{"compound": "ordered Ge1.5Si1.5N4", "space_group": "R3, #146", "system": "S_N defect (next to 2 Ge and 1 Si), 1 in 16", "method": "GGA-PBE", "calculated width of the largest electronic gap close to EF [eV]": 1.503, "calculated E_gap (HOMO-LUMO) [eV]": 0.000}
{"compound": "3R-MoTe2", "system": "free-standing 2D crystal, 4 layers", "method": "rVV10", "cleavage energy Ecl [J/m2]": 0.46}
{"compound": "GeBiSbSe4", "space_group": "R3m", "method": "DFT-LDA", "volume per atom [A^3/atom]": 25.8}
{"compound": "PtNiCu6", "space_group": "P4/mmm, #123", "method": "GGA-PBEsol", "remark": "doubtful: the average over energy may be far from the value at the Fermi level itself, and can even change the other way", "density of states N(E) averaged over approximately EF ± 0.4 eV [states/eV per atom]": 0.620}
{"compound": "MgCd2Zn2Te5", "space_group": "Imm2", "system": "(010) surface, 6.7 Å film", "method": "r²SCAN", "calculated bandgap energy [eV]": 1.82}
{"compound": "YScAl2N4", "space_group": "Cmmm, #65", "method": "GGA-PBEsol", "density [g/cm³]": 4.650, "mean distance to the closest neighbouring atom [Å]": 2.189, "lattice constant a [Å]": 6.273, "unit cell dimension b [Å]": 8.859, "c lattice constant [Å]": 3.134, "average distance from Sc to its 6 nearest neighbors [Å]": 2.163}
{"compound": "wollastonite (CaSiO3)", "space_group": "P-1", "system": "Ga substituting for Si (site 2 of 3), 1 in 6", "method": "DFT-LDA", "calculated width of the largest electronic gap close to EF [eV]": 4.559, "calculated E_gap (HOMO-LUMO) [eV]": 0.000}
{"compound": "Mo3InTe3 (0001) surface", "space_group": "P63/m, #176", "system": "11.4 Å film", "method": "GGA-PBEsol", "work function [eV]": 4.56}
{"compound": "GaAs", "space_group": "I-4m2, #119", "system": "under +1% of biaxial strain in the (001) plane", "method": "revPBE", "calculated E_gap (HOMO-LUMO) [eV]": 0.000}
{"compound": "β-ZnP2", "space_group": "P21/c", "method": "GGA-PBE", "shortest interatomic distance d_min [Å]": 2.197}
{"compound": "Ga2AlBP4", "space_group": "Cm", "method": "GGA-PBEsol", "average distance from Ga to its 4 nearest neighbors [Å]": 2.315}
{"compound": "BiSbTe3", "space_group": "R3m, #160", "system": "free-standing 2D crystal, 2 layers", "method": "PBE+D3(BJ)", "cleavage energy Ecl [J/m2]": 0.49}
{"compound": "VGe2Sb", "space_group": "R3m, #160", "method": "GGA-PBEsol", "lattice constant a [Å]": 3.632, "c lattice constant [Å]": 20.10, "density [g/cm³]": 6.897, "mean distance to the closest neighbouring atom [Å]": 2.571, "shortest interatomic distance d_min [Å]": 2.519}
{"compound": "In3AlGa2Se6", "space_group": "Cm, #8", "method": "MACE-MPA-0+D3(BJ) (machine-learned potential)", "remark": "doubtful: it relaxed to a cell whose proportions differ from the given one's by over 8%", "volume per atom [A^3/atom]": 25.5}
{"compound": "LiTlGe (10-10) surface", "space_group": "P63mc, #186", "system": "11.7 Å film", "method": "GGA-PBEsol", "work function [eV]": 4.15}
{"compound": "MgGeO3 (100) surface", "space_group": "C2/m, #12", "system": "21.3 Å film", "method": "SevenNet-l3i5+D3(BJ) (machine-learned potential)", "surface energy γ [J/m2]": 1.02}